ordered ZrSe0.5S2.5 [Pm, No. 6] by r²SCAN → r2SCAN high-frequency relative permittivity 7.43
YZr2N3 [P-3m1, No. 164] by r²SCAN → ρ(300 K) 19.1 micro-ohm cm
Cu3Se2S [Cmcm] by r²SCAN → V/N 18.4 Å3/atom
BaSc2O2 [I4/mmm, No. 139] by r2SCAN+rVV10, from the optical spectrum → intraband plasma frequency 1.81 eV
Ag2GaBS4 [I-4] by AMSET without the carriers' screening of phonons (r2SCAN's bands fitted to HSE06's, with spin-orbit coupling) → μp at 600 K from AMSET 6 cm²/(V s), p-type PF_max (AMSET, 600 K) 12.9 μW/(cm K²), Seebeck coefficient calculated with AMSET at 600 K and a hole concentration of 10¹⁹ cm⁻³ 515 uV/K, figure of merit zT at 600 K and optimal hole doping, using an assumed value of κl 0.52, AMSET-calculated p-type mobility at 600 K along the axis with the second-highest mobility 8 cm²/(V s), Fröhlich scattering rate for holes in the pristine material at 600 K 195.9 per ps
ZnNi9O10 [P-1, No. 2] by r2SCAN+U, with HSE06's ε∞ → top of the phonon spectrum at Γ with the LO–TO correction applied 591 1/cm, zero-frequency birefringence 0.11
CuMn2(PO4)2 [P-1, No. 2] by r2SCAN+U → bulk modulus B0 87 GPa
CeRu2Si2 [I4/mmm, No. 139] by r2SCAN+rVV10 → magnetization M 0.19 μB per atom